Task: estimate the LDA result for TaTiMo4 (space group #164).
Answer: density of states within about 0.2 eV of the Fermi level 0.738 states/eV per atom

Q: What does LDA give for Sc3ZnN (space group #221)?
A: The formation energy is -1.15 eV/atom.

Q: What does SevenNet-l3i5 (machine-learned potential) give for BaNaN (space group I4mm) (remark: without LO-TO splitting)?
A: The highest zone-center phonon is 374 cm-1.

Q: What does MACE-MPA-0 (machine-learned potential) give for ordered Sn0.6Ge0.2Si0.2 (space group #160) (+3.6% shear strain between [1-100] and [0001]) (remark: without LO-TO splitting)?
A: The highest zone-center phonon is 299 cm-1.

Task: estimate the WC result for Sr2Au4ZnAgAl4 (space group C2/m).
Answer: calculated band gap 0.00 eV

Q: What does rVV10 give for PtPdSe4 (space group P21/c) (+3% biaxial strain in the (001) plane)?
A: The volume is 23.0 Å³/atom.

Q: What does PBEsol give for Lu2In2S (space group R-3m) (on the lattice of Sc2In2S) (remark: without LO-TO splitting)?
A: The highest zone-center phonon is 361 cm-1.

Q: What does r2SCAN give for wurtzite InP (-0.8% biaxial strain in the (11-20) plane)?
A: The strain normal to the (11-20) plane is 0.588 %.